1. gas-phase ligand exchange NiCl2 + SiH3N(CH3)2 → Ni(N(CH3)2)Cl + SiH3Cl: transition-state theory with Eckart tunneling on ωB97M-V//ωB97X-D3(BJ) (remark: not checked against measurements; the pair may be trapped as a complex) log10 of the rate constant in cm³ molecule⁻¹ s⁻¹ (100 °C, high-pressure limit) -16.2, log10 of the rate constant in cm³ molecule⁻¹ s⁻¹ (200 °C, high-pressure limit) -15.8, log10 of the rate constant in cm³ molecule⁻¹ s⁻¹ (300 °C, high-pressure limit) -15.5, log10 of the rate constant in cm³ molecule⁻¹ s⁻¹ (400 °C, high-pressure limit) -15.3
2. gas-phase abstraction reaction of H atoms with VCl₄ to give VCl₃ and HCl: transition-state theory with Eckart tunneling on CCSD(T)//ωB97X-D3(BJ) (remark: not checked against measurements; its basis overbinds saddles with such heavy atoms, so the barrier is probably too low) log10 of the rate constant in cm³ molecule⁻¹ s⁻¹ (100 °C, high-pressure limit) -11.8, log10 of the rate constant in cm³ molecule⁻¹ s⁻¹ (200 °C, high-pressure limit) -11.3, log10 of the rate constant in cm³ molecule⁻¹ s⁻¹ (300 °C, high-pressure limit) -11.0, log10 of the rate constant in cm³ molecule⁻¹ s⁻¹ (400 °C, high-pressure limit) -10.7
3. the gas-phase reaction MoH2Cp2 + Si(OCH3)(OSiH3)3 → MoH(OSi(OSiH3)3)Cp2 + CH4, second reactant: a molecular model of a methoxy group; surface modeled: silica: transition-state theory with Eckart tunneling on ωB97M-V//ωB97X-D3(BJ) (remark: not checked against measurements) log10 of the rate constant in cm³ molecule⁻¹ s⁻¹ (100 °C, high-pressure limit) -55.5, log10 of the rate constant in cm³ molecule⁻¹ s⁻¹ (200 °C, high-pressure limit) -47.4, log10 of the rate constant in cm³ molecule⁻¹ s⁻¹ (300 °C, high-pressure limit) -42.0, log10 of the rate constant in cm³ molecule⁻¹ s⁻¹ (400 °C, high-pressure limit) -38.2
4. the gas-phase oxidative addition Pt(acac)2 + N2H4 → Pt(acac)2(NH2)2, acac: acetylacetonate: transition-state theory with Eckart tunneling on PW6B95-D3(BJ)//ωB97X-D3(BJ) (remark: the same calculation in ωB97M-V missed its lab check on rates; spin-contaminated; may be far slower at low pressure) log10 of the rate constant in cm³ molecule⁻¹ s⁻¹ (100 °C, high-pressure limit) -46.3, log10 of the rate constant in cm³ molecule⁻¹ s⁻¹ (200 °C, high-pressure limit) -39.4, log10 of the rate constant in cm³ molecule⁻¹ s⁻¹ (300 °C, high-pressure limit) -34.8, log10 of the rate constant in cm³ molecule⁻¹ s⁻¹ (400 °C, high-pressure limit) -31.6
5. gas-phase formation of HfCl₂F₂ and HCl from HfCl₃F and HF by protonolysis: transition-state theory with Eckart tunneling on PW6B95-D3(BJ)//ωB97X-D3(BJ) (remark: the same calculation in ωB97M-V missed its lab check on rates) log10 of the rate constant in cm³ molecule⁻¹ s⁻¹ (100 °C, high-pressure limit) -13.2, log10 of the rate constant in cm³ molecule⁻¹ s⁻¹ (200 °C, high-pressure limit) -13.1, log10 of the rate constant in cm³ molecule⁻¹ s⁻¹ (300 °C, high-pressure limit) -13.1, log10 of the rate constant in cm³ molecule⁻¹ s⁻¹ (400 °C, high-pressure limit) -13.0
6. bimolecular gas-phase abstraction step GeH₃ + PtCl₂(CO)₂ → GeH₃Cl + PtCl(CO)₂: transition-state theory with Eckart tunneling on PW6B95-D3(BJ)//ωB97X-D3(BJ) (remark: not checked against measurements; overstated, as the saddle lies below the reactants; strong spin-orbit coupling is left out) log10 of the rate constant in cm³ molecule⁻¹ s⁻¹ (100 °C, high-pressure limit) -9.6, log10 of the rate constant in cm³ molecule⁻¹ s⁻¹ (200 °C, high-pressure limit) -10.0, log10 of the rate constant in cm³ molecule⁻¹ s⁻¹ (300 °C, high-pressure limit) -10.5, log10 of the rate constant in cm³ molecule⁻¹ s⁻¹ (400 °C, high-pressure limit) -10.9
7. the gas-phase addition Mo((CH3)3CN)2Cl2 + H2 → MoH((CH3)3CNH)((CH3)3CN)Cl2: transition-state theory with Eckart tunneling on r²SCAN-D4//ωB97X-D3(BJ) (remark: not checked against measurements; may be far slower at low pressure) log10 of the rate constant in cm³ molecule⁻¹ s⁻¹ (100 °C, high-pressure limit) -30.9, log10 of the rate constant in cm³ molecule⁻¹ s⁻¹ (200 °C, high-pressure limit) -27.1, log10 of the rate constant in cm³ molecule⁻¹ s⁻¹ (300 °C, high-pressure limit) -24.6, log10 of the rate constant in cm³ molecule⁻¹ s⁻¹ (400 °C, high-pressure limit) -22.7
8. the gas-phase reaction Hf(N(CH3)2)3Cp + HOSiH2OSiH2OH → Hf(OSiH2OSiH2OH)(N(CH3)2)2Cp + HN(CH3)2, path: direct proton transfer from the second OH; second reactant: a molecular model of a pair of neighbouring silanols; surface modeled: silica: transition-state theory with Eckart tunneling on PBE0-D3(BJ)//ωB97X-D3(BJ) (remark: not checked against measurements; overstated, as the saddle lies below the reactants) log10 of the rate constant in cm³ molecule⁻¹ s⁻¹ (100 °C, high-pressure limit) -11.5, log10 of the rate constant in cm³ molecule⁻¹ s⁻¹ (200 °C, high-pressure limit) -13.0, log10 of the rate constant in cm³ molecule⁻¹ s⁻¹ (300 °C, high-pressure limit) -13.9, log10 of the rate constant in cm³ molecule⁻¹ s⁻¹ (400 °C, high-pressure limit) -14.5
9. gas-phase ligand exchange Cu(dmap)2 + BCl3 → Cu(dmap)Cl + BCl2OCH(CH2N(CH3)2)(CH3), dmap: 1-dimethylamino-2-propoxide: transition-state theory with Eckart tunneling on PBE0-D3(BJ)//ωB97X-D3(BJ) (remark: not checked against measurements; in ωB97M-V at 300 °C it's limited by collisions, so only an upper bound; overstated, as the saddle lies below the reactants) log10 of the rate constant in cm³ molecule⁻¹ s⁻¹ (100 °C, high-pressure limit) -9.6, log10 of the rate constant in cm³ molecule⁻¹ s⁻¹ (200 °C, high-pressure limit) -9.6, log10 of the rate constant in cm³ molecule⁻¹ s⁻¹ (300 °C, high-pressure limit) -9.5, log10 of the rate constant in cm³ molecule⁻¹ s⁻¹ (400 °C, high-pressure limit) -9.5
10. the gas-phase ligand exchange W(CH3)3Cl3 + Al(CH3)3 → W(CH3)4Cl2 + Al(CH3)2Cl: transition-state theory with Eckart tunneling on PW6B95-D3(BJ)//ωB97X-D3(BJ) (remark: not checked against measurements; overstated, as the saddle lies below the reactants) log10 of the rate constant in cm³ molecule⁻¹ s⁻¹ (100 °C, high-pressure limit) -11.2, log10 of the rate constant in cm³ molecule⁻¹ s⁻¹ (200 °C, high-pressure limit) -12.2, log10 of the rate constant in cm³ molecule⁻¹ s⁻¹ (300 °C, high-pressure limit) -12.8, log10 of the rate constant in cm³ molecule⁻¹ s⁻¹ (400 °C, high-pressure limit) -13.3
11. gas-phase abstraction Si(CH3)3(N(CH3)2) + O → Si(CH2)(CH3)2(N(CH3)2) + OH: transition-state theory with Eckart tunneling on ωB97M-V//ωB97X-D3(BJ) log10 of the rate constant in cm³ molecule⁻¹ s⁻¹ (100 °C, high-pressure limit) -14.1, log10 of the rate constant in cm³ molecule⁻¹ s⁻¹ (200 °C, high-pressure limit) -13.8, log10 of the rate constant in cm³ molecule⁻¹ s⁻¹ (300 °C, high-pressure limit) -13.5, log10 of the rate constant in cm³ molecule⁻¹ s⁻¹ (400 °C, high-pressure limit) -13.3
12. Al(CH₃)₂Cl + BCl₃ → Al(CH₃)Cl₂ + BCl₂CH₃ (gas-phase ligand exchange): transition-state theory with Eckart tunneling on r²SCAN-D4//ωB97X-D3(BJ) (remark: not checked against measurements) log10 of the rate constant in cm³ molecule⁻¹ s⁻¹ (100 °C, high-pressure limit) -16.4, log10 of the rate constant in cm³ molecule⁻¹ s⁻¹ (200 °C, high-pressure limit) -16.1, log10 of the rate constant in cm³ molecule⁻¹ s⁻¹ (300 °C, high-pressure limit) -15.9, log10 of the rate constant in cm³ molecule⁻¹ s⁻¹ (400 °C, high-pressure limit) -15.7
13. gas-phase protonolysis Al(CH₃CH(CH₃)O)(CH₃)I + HI → Al(CH₃CH(CH₃)O)I2 + CH₄: transition-state theory with Eckart tunneling on CCSD(T)//ωB97X-D3(BJ) (remark: the same calculation in ωB97M-V missed its lab check on rates; its basis overbinds saddles with such heavy atoms, so the barrier is probably too low) log10 of the rate constant in cm³ molecule⁻¹ s⁻¹ (100 °C, high-pressure limit) -18.8, log10 of the rate constant in cm³ molecule⁻¹ s⁻¹ (200 °C, high-pressure limit) -17.9, log10 of the rate constant in cm³ molecule⁻¹ s⁻¹ (300 °C, high-pressure limit) -17.2, log10 of the rate constant in cm³ molecule⁻¹ s⁻¹ (400 °C, high-pressure limit) -16.7
14. the gas-phase protolysis SiH3N(CH3)2 + PH3 → PH2SiH3 + HN(CH3)2: transition-state theory with Eckart tunneling on PBE0-D3(BJ)//ωB97X-D3(BJ) (remark: the same calculation in ωB97M-V missed its lab check on rates) log10 of the rate constant in cm³ molecule⁻¹ s⁻¹ (100 °C, high-pressure limit) -30.2, log10 of the rate constant in cm³ molecule⁻¹ s⁻¹ (200 °C, high-pressure limit) -26.7, log10 of the rate constant in cm³ molecule⁻¹ s⁻¹ (300 °C, high-pressure limit) -24.4, log10 of the rate constant in cm³ molecule⁻¹ s⁻¹ (400 °C, high-pressure limit) -22.7
15. gas-phase formation of SiClI(CH₃)₂ and CH₄ from SiCl(CH₃)₃ and HI by protonolysis: transition-state theory with Eckart tunneling on CCSD(T)//ωB97X-D3(BJ) (remark: the same calculation in ωB97M-V missed its lab check on rates; its basis overbinds saddles with such heavy atoms, so the barrier is probably too low) log10 of the rate constant in cm³ molecule⁻¹ s⁻¹ (100 °C, high-pressure limit) -35.6, log10 of the rate constant in cm³ molecule⁻¹ s⁻¹ (200 °C, high-pressure limit) -30.9, log10 of the rate constant in cm³ molecule⁻¹ s⁻¹ (300 °C, high-pressure limit) -27.8, log10 of the rate constant in cm³ molecule⁻¹ s⁻¹ (400 °C, high-pressure limit) -25.6
16. gas-phase abstraction Ru(cymene)(chd) + OH → Ru(cyclo[CH2CHCHCHCHCH])(cymene) + H2O, chd: 1,3-cyclohexadiene, cymene: p-cymene: transition-state theory with Eckart tunneling on ωB97M-V//ωB97X-D3(BJ) (remark: not checked against measurements; overstated, as the saddle lies below the reactants) log10 of the rate constant in cm³ molecule⁻¹ s⁻¹ (100 °C, high-pressure limit) -11.9, log10 of the rate constant in cm³ molecule⁻¹ s⁻¹ (200 °C, high-pressure limit) -12.2, log10 of the rate constant in cm³ molecule⁻¹ s⁻¹ (300 °C, high-pressure limit) -12.3, log10 of the rate constant in cm³ molecule⁻¹ s⁻¹ (400 °C, high-pressure limit) -12.4
17. gas-phase ligand exchange Pt(CH₃)₂(cod) + TiCl₄ → Pt(CH₃)(cod)Cl + Ti(CH₃)Cl₃, cod: 1,5-cyclooctadiene: transition-state theory with Eckart tunneling on PBE0-D3(BJ)//ωB97X-D3(BJ) (remark: not checked against measurements) log10 of the rate constant in cm³ molecule⁻¹ s⁻¹ (100 °C, high-pressure limit) -24.7, log10 of the rate constant in cm³ molecule⁻¹ s⁻¹ (200 °C, high-pressure limit) -22.9, log10 of the rate constant in cm³ molecule⁻¹ s⁻¹ (300 °C, high-pressure limit) -21.7, log10 of the rate constant in cm³ molecule⁻¹ s⁻¹ (400 °C, high-pressure limit) -20.8
18. the gas-phase insertion SiH(CH3)3 + SiF2 → CH3Si(CH3)2SiHF2: transition-state theory with Eckart tunneling on r²SCAN-D4//ωB97X-D3(BJ) (remark: the same calculation in ωB97M-V missed its lab check on rates; may be far slower at low pressure) log10 of the rate constant in cm³ molecule⁻¹ s⁻¹ (100 °C, high-pressure limit) -23.6, log10 of the rate constant in cm³ molecule⁻¹ s⁻¹ (200 °C, high-pressure limit) -21.6, log10 of the rate constant in cm³ molecule⁻¹ s⁻¹ (300 °C, high-pressure limit) -20.3, log10 of the rate constant in cm³ molecule⁻¹ s⁻¹ (400 °C, high-pressure limit) -19.3
19. the gas-phase protolysis SiHCl3 + CH3CH2OH → SiCl3OCH2CH3 + H2: transition-state theory with Eckart tunneling on PBE0-D3(BJ)//ωB97X-D3(BJ) (remark: the same calculation in ωB97M-V missed its lab check on rates) log10 of the rate constant in cm³ molecule⁻¹ s⁻¹ (100 °C, high-pressure limit) -28.9, log10 of the rate constant in cm³ molecule⁻¹ s⁻¹ (200 °C, high-pressure limit) -26.1, log10 of the rate constant in cm³ molecule⁻¹ s⁻¹ (300 °C, high-pressure limit) -24.2, log10 of the rate constant in cm³ molecule⁻¹ s⁻¹ (400 °C, high-pressure limit) -22.8
20. gas-phase formation of SiH(CH₃)₂(OCH₂CH₃) and CH₄ from SiH(CH₃)₃ and CH₃CH₂OH by protonolysis: transition-state theory with Eckart tunneling on CCSD(T)//ωB97X-D3(BJ) (remark: the same calculation in ωB97M-V missed its lab check on rates) log10 of the rate constant in cm³ molecule⁻¹ s⁻¹ (100 °C, high-pressure limit) -39.1, log10 of the rate constant in cm³ molecule⁻¹ s⁻¹ (200 °C, high-pressure limit) -34.0, log10 of the rate constant in cm³ molecule⁻¹ s⁻¹ (300 °C, high-pressure limit) -30.6, log10 of the rate constant in cm³ molecule⁻¹ s⁻¹ (400 °C, high-pressure limit) -28.2
21. Ga(CH₃)₃ + SiF₄ → Ga(CH₃)₂F + SiF₃CH₃ (gas-phase ligand exchange): transition-state theory with Eckart tunneling on PBE0-D3(BJ)//ωB97X-D3(BJ) (remark: not checked against measurements) log10 of the rate constant in cm³ molecule⁻¹ s⁻¹ (100 °C, high-pressure limit) -24.8, log10 of the rate constant in cm³ molecule⁻¹ s⁻¹ (200 °C, high-pressure limit) -22.6, log10 of the rate constant in cm³ molecule⁻¹ s⁻¹ (300 °C, high-pressure limit) -21.2, log10 of the rate constant in cm³ molecule⁻¹ s⁻¹ (400 °C, high-pressure limit) -20.1
22. gas-phase protolysis Pt(CH3)3Cp + CH3OH → Pt(CH3O)(CH3)3 + CpH: transition-state theory with Eckart tunneling on r²SCAN-D4//ωB97X-D3(BJ) (remark: the same calculation in ωB97M-V missed its lab check on rates) log10 of the rate constant in cm³ molecule⁻¹ s⁻¹ (100 °C, high-pressure limit) -26.4, log10 of the rate constant in cm³ molecule⁻¹ s⁻¹ (200 °C, high-pressure limit) -22.8, log10 of the rate constant in cm³ molecule⁻¹ s⁻¹ (300 °C, high-pressure limit) -20.9, log10 of the rate constant in cm³ molecule⁻¹ s⁻¹ (400 °C, high-pressure limit) -20.0
23. gas-phase reaction MoO2(acac)2 + cyclo[NHSiH2NHSiH2] → MoO(cyclo[NSiH2NHSiH2])(acac)2(OH), second reactant: a molecular model of a silazane ring of two Si; surface modeled: silicon nitride; acac: acetylacetonate: transition-state theory with Eckart tunneling on ωB97M-V//ωB97X-D3(BJ) (remark: not checked against measurements; a structure keeps a stray imaginary mode) log10 of the rate constant in cm³ molecule⁻¹ s⁻¹ (100 °C, high-pressure limit) -33.4, log10 of the rate constant in cm³ molecule⁻¹ s⁻¹ (200 °C, high-pressure limit) -30.0, log10 of the rate constant in cm³ molecule⁻¹ s⁻¹ (300 °C, high-pressure limit) -27.6, log10 of the rate constant in cm³ molecule⁻¹ s⁻¹ (400 °C, high-pressure limit) -25.9
24. gas-phase formation of Al(PH₂)F₂ and HF from AlF₃ and PH₃ by protonolysis: transition-state theory with Eckart tunneling on ωB97M-V//ωB97X-D3(BJ) (remark: this method missed its lab check on rates) log10 of the rate constant in cm³ molecule⁻¹ s⁻¹ (100 °C, high-pressure limit) -26.5, log10 of the rate constant in cm³ molecule⁻¹ s⁻¹ (200 °C, high-pressure limit) -23.6, log10 of the rate constant in cm³ molecule⁻¹ s⁻¹ (300 °C, high-pressure limit) -21.6, log10 of the rate constant in cm³ molecule⁻¹ s⁻¹ (400 °C, high-pressure limit) -20.2
25. gas-phase abstraction MoH2(EtCp)2 + OH → MoH2(cyclo[C(CHCH3)CHCHCHCH])(EtCp) + H2O: transition-state theory with Eckart tunneling on ωB97M-V//ωB97X-D3(BJ) (remark: not checked against measurements; overstated, as the saddle lies below the reactants) log10 of the rate constant in cm³ molecule⁻¹ s⁻¹ (100 °C, high-pressure limit) -9.3, log10 of the rate constant in cm³ molecule⁻¹ s⁻¹ (200 °C, high-pressure limit) -9.6, log10 of the rate constant in cm³ molecule⁻¹ s⁻¹ (300 °C, high-pressure limit) -10.1, log10 of the rate constant in cm³ molecule⁻¹ s⁻¹ (400 °C, high-pressure limit) -10.4
26. the gas-phase protolysis Ta(OH)2I3 + H2O → Ta(OH)3I2 + HI: transition-state theory with Eckart tunneling on PBE0-D3(BJ)//ωB97X-D3(BJ) (remark: the same calculation in ωB97M-V missed its lab check on rates; overstated, as the saddle lies below the reactants) log10 of the rate constant in cm³ molecule⁻¹ s⁻¹ (100 °C, high-pressure limit) -13.0, log10 of the rate constant in cm³ molecule⁻¹ s⁻¹ (200 °C, high-pressure limit) -13.2, log10 of the rate constant in cm³ molecule⁻¹ s⁻¹ (300 °C, high-pressure limit) -13.4, log10 of the rate constant in cm³ molecule⁻¹ s⁻¹ (400 °C, high-pressure limit) -13.5
27. bimolecular gas-phase abstraction step CH₃ + ReCl₅ → CH₃Cl + ReCl₄: transition-state theory with Eckart tunneling on CCSD(T)//ωB97X-D3(BJ) (remark: not checked against measurements; strong spin-orbit coupling is left out; its basis overbinds saddles with such heavy atoms, so the barrier is probably too low) log10 of the rate constant in cm³ molecule⁻¹ s⁻¹ (100 °C, high-pressure limit) -13.8, log10 of the rate constant in cm³ molecule⁻¹ s⁻¹ (200 °C, high-pressure limit) -13.4, log10 of the rate constant in cm³ molecule⁻¹ s⁻¹ (300 °C, high-pressure limit) -13.1, log10 of the rate constant in cm³ molecule⁻¹ s⁻¹ (400 °C, high-pressure limit) -12.9
28. gas-phase formation of Al(NH₂)₃ and CH₄ from Al(CH₃)(NH₂)₂ and NH₃ by protonolysis: transition-state theory with Eckart tunneling on PBE0-D3(BJ)//ωB97X-D3(BJ) (remark: the same calculation in ωB97M-V missed its lab check on rates) log10 of the rate constant in cm³ molecule⁻¹ s⁻¹ (100 °C, high-pressure limit) -18.4, log10 of the rate constant in cm³ molecule⁻¹ s⁻¹ (200 °C, high-pressure limit) -17.4, log10 of the rate constant in cm³ molecule⁻¹ s⁻¹ (300 °C, high-pressure limit) -16.6, log10 of the rate constant in cm³ molecule⁻¹ s⁻¹ (400 °C, high-pressure limit) -16.1
29. gas-phase reaction Hf(CH3O)(MeCp)2(CH3) + SiH(NH2)3 → HfH(CH3O)(MeCp)(CH3) + Si(NH2)3(cyclo[C(CH3)CHCHCHCH]), second reactant: a molecular model of a hydride on nitride; surface modeled: silicon nitride: transition-state theory with Eckart tunneling on PBE0-D3(BJ)//ωB97X-D3(BJ) (remark: not checked against measurements; another of the model's groups binds in the highest saddle, which may lie too low) log10 of the rate constant in cm³ molecule⁻¹ s⁻¹ (100 °C, high-pressure limit) -38.3, log10 of the rate constant in cm³ molecule⁻¹ s⁻¹ (200 °C, high-pressure limit) -33.8, log10 of the rate constant in cm³ molecule⁻¹ s⁻¹ (300 °C, high-pressure limit) -30.8, log10 of the rate constant in cm³ molecule⁻¹ s⁻¹ (400 °C, high-pressure limit) -28.7
30. gas-phase protolysis B(CH3)3 + CH3C(O)OH → B(CH3)2(OC(CH3)(O)) + CH4: transition-state theory with Eckart tunneling on ωB97M-V//ωB97X-D3(BJ) (remark: this method missed its lab check on rates) log10 of the rate constant in cm³ molecule⁻¹ s⁻¹ (100 °C, high-pressure limit) -20.0, log10 of the rate constant in cm³ molecule⁻¹ s⁻¹ (200 °C, high-pressure limit) -19.1, log10 of the rate constant in cm³ molecule⁻¹ s⁻¹ (300 °C, high-pressure limit) -18.4, log10 of the rate constant in cm³ molecule⁻¹ s⁻¹ (400 °C, high-pressure limit) -17.9
31. the gas-phase protolysis SiCl(CH3)3 + CH3CH2OH → SiCl(CH3)2(OCH2CH3) + CH4: transition-state theory with Eckart tunneling on PBE0-D3(BJ)//ωB97X-D3(BJ) (remark: the same calculation in ωB97M-V missed its lab check on rates) log10 of the rate constant in cm³ molecule⁻¹ s⁻¹ (100 °C, high-pressure limit) -35.9, log10 of the rate constant in cm³ molecule⁻¹ s⁻¹ (200 °C, high-pressure limit) -31.6, log10 of the rate constant in cm³ molecule⁻¹ s⁻¹ (300 °C, high-pressure limit) -28.7, log10 of the rate constant in cm³ molecule⁻¹ s⁻¹ (400 °C, high-pressure limit) -26.7
32. gas-phase formation of RhCl₂F₄ and HF from RhClF₅ and HCl by protonolysis: transition-state theory with Eckart tunneling on r²SCAN-D4//ωB97X-D3(BJ) (remark: the same calculation in ωB97M-V missed its lab check on rates; in ωB97M-V at 300 °C it's limited by collisions, so only an upper bound; overstated, as the saddle lies below the reactants; another path may be far faster) log10 of the rate constant in cm³ molecule⁻¹ s⁻¹ (100 °C, high-pressure limit) -15.9, log10 of the rate constant in cm³ molecule⁻¹ s⁻¹ (200 °C, high-pressure limit) -15.1, log10 of the rate constant in cm³ molecule⁻¹ s⁻¹ (300 °C, high-pressure limit) -14.5, log10 of the rate constant in cm³ molecule⁻¹ s⁻¹ (400 °C, high-pressure limit) -14.1